Simulation summary

Q: What does r2SCAN+rVV10 with HSE06 band edges give for cubic BaTe (100) grown on rhombohedral UO2F2 (0001)?
A: The valence band step from the substrate to the film is 3.26 eV and the conduction band step from the substrate to the film is 0.99 eV.

Q: What does r2SCAN+rVV10 with HSE06 band edges give for monoclinic Gd3BiO3 (001) grown on trigonal SrMg2As2 (0001) (remark: 4f levels left out)?
A: The valence band step from the substrate to the film is 1.20 eV and the conduction band step from the substrate to the film is -0.04 eV.